Simulation summary

amorphous In-Zn oxide (In:Zn = 1:1), In atom (bonded to 6 O; to 5 O without the defect; 3.01 Å from the defect) at an O vacancy (charge +2; the missing O was bonded to 2 In and 1 Zn; nearest metals In at 2.1 Å, Zn at 2.2 Å, In at 2.3 Å, Zn at 2.9 Å and In at 2.9 Å); DFT-r2SCAN (remark: not checked against measurements; a learned potential made the glass; without the cell's charged background, about 0.2 eV higher per unit of positive charge; with the core hole its sign may differ); initial-state In 1s core-level binding energy shift relative to the In average in the defect-free film: 0.71 eV; initial-state chemical shift of the In 1s XPS binding energy from the same atom's defect-free value: 0.51 eV
isolated neutral Mn–Os atom pair, state: lowest found, energy reference: free atoms; scalar-relativistic ωB97M-V (remark: not checked against measurements; lacks spin-orbit coupling, which matters here); pair potential V(r) at r = 1.6 Å: 4.664 eV; pair potential V(r) at r = 1.8 Å: 1.889 eV; pair potential V(r) at r = 2 Å: 0.256 eV
CuCl adsorbed on Al-terminated θ-CuAl2(001) precovered with 2.7 Al per nm², 1.46 nm² surface supercell; rev-vdW-DF2 (remark: this method missed its lab check on clean surfaces; the surface itself rearranges; an adsorbed state may be short-lived); E_ad (negative = bound): -3.86 eV
an isolated pair of neutral Ti and Rh atoms, lowest electronic state found, relative to the separate atoms; scalar-relativistic MP2 (remark: not checked against measurements); pair potential V(r) at r = 0.7 Å: 530.2 eV; pair potential V(r) at r = 0.8 Å: 297.4 eV; pair potential V(r) at r = 0.9 Å: 171.2 eV; pair potential V(r) at r = 1 Å: 99.80 eV; pair potential V(r) at r = 1.1 Å: 57.39 eV; pair potential V(r) at r = 1.2 Å: 31.08 eV
amorphous HfO2 on amorphous InGaZn4O7, Ga atom (bonded to 5 O at 1.86 to 2.00 Å; 5.9 Å into the amorphous InGaZn4O7 from the interface) in a stack; HSE06 ΔSCF (remark: atoms' shifts narrowly missed their lab check; one small model of the interface); Ga 2p BE shift (reference: mean peak position inside the amorphous InGaZn4O7 film): 0.00 eV
gaseous YO(OH), name: hydroxooxoyttrium; ωB97X-D3(BJ); ω_harm (mode 1 of 6, numbered by increasing wavenumber): 148 cm-1; ω_harm (mode 2 of 6, numbered by increasing wavenumber): 421 cm-1; ω_harm (mode 3 of 6, numbered by increasing wavenumber): 478 cm-1; ω_harm (mode 4 of 6, numbered by increasing wavenumber): 589 cm-1; ω_harm (mode 5 of 6, numbered by increasing wavenumber): 855 cm-1; ω_harm (mode 6 of 6, numbered by increasing wavenumber): 3973 cm-1
[Ga(CH3O3S)(H2O)5]²⁺(aq), octahedral, singlet, ligand bound by 1 sulfuryl O; ligand, in any protonation state: methanesulfonate; B3LYP-D4/C-PCM with no outer waters; O–H bond length for the most positively charged H: 0.974 Å; zero-point energy: 470.1 kJ mol⁻¹; CN(Ga): 6
adsorbate-free Ru (0001) facet, C atom (bonded to 2 H and C, and to 3 Ru of the surface) of intact adsorbed (2,4-dimethylpentadienyl)(ethylcyclopentadienyl)ruthenium, adsorbate coverage of 0.99 per nm²; r2SCAN+rVV10 (remark: partly dissociated, with a bond stretched by over 18%); shortest C–H bond length: 1.16 Å; longest C–H bond length: 1.19 Å; length of the C–C bond: 1.49 Å; shortest C–Ru_surf bond distance: 2.19 Å; C-Ru bond length to surface (max): 2.33 Å; height relative to the topmost heavy atom of the surface before adsorption: 1.7 Å
zinc-blende GaAs (F-43m), O migration by the interstitial mechanism, path: the lowest for long-range travel, charge 0; DFT-r2SCAN (remark: this method missed its lab check); pressure derivative of the migration barrier, dE_m/dP: 0.2 Å^3; rate of change of the diffusion barrier with equibiaxial tensile strain in the (001) plane, lowest value over orientations: -17 meV/%; rate of change of the diffusion barrier with equibiaxial tensile strain in the (001) plane, highest value over orientations: 32 meV/%; minimum strain derivative of the migration barrier over orientations, uniaxial stress along [110] (tensile strain positive): -8 meV/%; (∂E_m/∂ε)_max over orientations, uniaxial stress along [110], tension positive: 38 meV/%
F in place of one Mo atom 2.4 Å below the Si-terminated hexagonal MoSi2(10-11) surface, F relaxes off the site; BEEF-vdW on rescaled rev-vdW-DF2 geometries (remark: the same calculation in rev-vdW-DF2 missed its lab check on pure metals; metastable, as the impurity lies over 1 eV lower away from the site); formation energy of substitutional F on the Mo site relative to HF(g) − 1/2 H2(g) and Mo(s): 3.18 eV; E_seg (vs. equivalent site 4.6 Å deep, negative when this site is preferred): -0.77 eV
wz-AlN with a cation-site B concentration of 8.33%, stress-free, one Al44B4N48 SQS, homogeneous ferroelectric reversal along the path through the layered-hexagonal nonpolar reference; r2SCAN+rVV10 (remark: not checked against measurements); ΔE_sw (switching barrier): 271.2 meV per formula unit; end-point energy difference of the switching path (final minus initial) at fixed dopant arrangement: 0.0 meV per formula unit
Al(CH3)2F_ads → Al(CH3)2_ads + F_ads on aluminum-terminated Al3Ta(110); harmonic transition-state theory on rev-vdW-DF2 (remark: this method missed its lab check on barriers); log10(k_f/s⁻¹) at 200 °C: 6.8; log10(k_f/s⁻¹) at 300 °C: 7.9; log10(k_f/s⁻¹) at 400 °C: 8.8; log10 of the site-normalized backward rate constant in s⁻¹ at unit coverages, 300 °C: 12.4; base-10 logarithm of the reactive sticking coefficient at 300 °C: 0.0
gas-phase dissociation MoO2(acac)2⁺ → MoO(acac)2⁺ + O, acac: acetylacetonato; ωB97M-V//ωB97X-D3(BJ) (remark: not checked against measurements); fragmentation energy at 0 K: 2.59 eV
beta-trisilicon tetranitride, carbon–carbon defect pair (C_Si–C_Si), charge -4, C1 but nearly Cs symmetry, local vibrational mode: the 2nd highest of 5 found about its light atoms; DFT-r2SCAN (remark: the structure may be metastable in r2SCAN; further local modes may be missing); fraction of the mode's kinetic energy localized on the defect's C atom nearest to C: 0.64; normalized kinetic energy distribution (KED) weight in the mode for a neighboring N atom 1.19 Å away from the defect's C: 0.29; fractional contribution to the mode's kinetic energy from the larger contributor of 2 nitrogen atoms 1.43 Å from the defect's carbon: 0.03; fraction of the mode's kinetic energy on an N atom 1.43 Å from the defect's C (smaller fraction of 2 such atoms): 0.03; angle of the motion from the c axis (for the defect's C nearest to C): 90 degrees
vanadium disilicide (VSi2) (P6222, No. 180), suspended (0001)-oriented film, 0.84 nm in thickness,, 4 monolayers; DFT-r2SCAN (remark: magnetic here, unlike the bulk, perhaps spuriously); g(E_F), electronic density of states per atom at the Fermi level: 0.331 states/(eV atom)
bare MgO(100) surface, reaction Mg* + CF3COOH(g) → Mg(CF3COO)* + H* (on O) at a top Mg atom (originally bonded to 5 O), surface unit cell of 1.41 nm²; rev-vdW-DF2//r2SCAN+rVV10 (remark: not checked against measurements); energy of reaction for ligand uptake: -1.66 eV
H abstraction from CH3OH* by Me-amd* yielding CH3O* and HMe-amd* on the (111) surface of iridium, HMe-amd: N,N'-dimethylacetamidine, Me-amd: N,N'-dimethylacetamidinate; harmonic transition-state theory on optB88-vdW//rev-vdW-DF2 (remark: the same calculation in rev-vdW-DF2 missed its lab check on barriers); common logarithm of the rate constant of the forward reaction in s⁻¹ per site, at 200 °C and unit coverages: 7.1; common logarithm of the rate constant of the forward reaction in s⁻¹ per site, at 300 °C and unit coverages: 7.8; common logarithm of the rate constant of the forward reaction in s⁻¹ per site, at 400 °C and unit coverages: 8.4
underdense amorphous InGaZnO4 of density 5.53 g/cm³, O vacancy (charge +1; the missing O was bonded to 2 In and 1 Ga; nearest metals In at 1.9 Å, In at 2.2 Å, Ga at 2.9 Å, Ga at 3.2 Å and Zn at 3.2 Å); HSE06 on r2SCAN geometries (remark: not checked against measurements; a learned potential made the glass; this form is never the stable one in HSE06); standard deviation σ of the entire In, Ga and H hyperfine pattern in ESR: 321.1 mT; standard deviation σ of the entire In, Ga and H hyperfine pattern in ESR after removing the nucleus with the largest contribution: 173.9 mT; PR_spin (fraction of cell, ≈170 atoms): 0.045
ZrAuGa (P-6m2), r2SCAN structure; r2SCAN + Boltzmann transport with a constant mean free path (remark: this method missed its lab check; the mean Hall coefficient's sign depends on the scattering that is assumed; the bands' parts of the mean Hall coefficient nearly cancel, so unequal scattering could change even its sign); ordinary low-field Hall coefficient R_H for B ∥ a at 295 K (negative for electrons): -18.9 ×10⁻¹⁰ m³/C; R_H (ordinary, B → 0, B ∥ c, T = 295 K, negative if electron-like): 22.6 ×10⁻¹⁰ m³/C; ordinary Hall effect (OHE) coefficient averaged over orientations at 295 K (weak field, negative for electrons): -5.06 ×10⁻¹⁰ m³/C
perovskite (SrTiO3)_8 cell with Al occupying 1 and Ta occupying 1 of the Ti positions, lowest-energy configuration found, zero stress, space group Pm; HSE06 on r2SCAN+rVV10 geometries (remark: not checked against measurements); theoretical E_gap: 3.42 eV
reaction of Al(CH3CH(CH2)CH3)3Cl* with Rh(PF3)2* to give Al(CH3CH(CH2)CH3)2Cl* and Rh(CH3CH(CH2)CH3)(PF3)2* on the Al/Rh-terminated (110) surface of RhAl; r2SCAN+rVV10//rev-vdW-DF2 (remark: this method puts whole depositions too far uphill; an adsorbate has partly split); reaction energy with each species adsorbed separately: -0.58 eV
tetragonal lead(II) titanate, nitrogen interstitial; r2SCAN with HSE06 band edges (remark: a lower state may be missing; the host's gap is unsure); acceptor ionization energy (0/1−): 1.58 eV; trap depth E_c − E_t (0/1−): 1.48 eV; trap level E_t − E_v (1−/3−): 2.34 eV; trap depth E_c − E_t (1−/3−): 0.72 eV
gallium mononitride (GaN), iron–nitrogen defect pair (Fe_Ga–N_i), charge state -1, Cs symmetry; DFT-r2SCAN; d(N–N) at the defect: 1.402 Å; total magnetic moment (spin contribution): 3 μ_B
zinc-blende GaP (F-43m), interstitial Mg; DD-RSH-CAM (remark: a lower state may be missing; this method missed its lab check); max. stable charge state q: 2 e; lowest stable defect charge state: 0.00 e